With DFT (r2SCAN), we obtain for AcAs (Fm-3m) a κL along the highest-κ direction at 300 K (r2SCAN, BTE) of 10.16 W/m-K.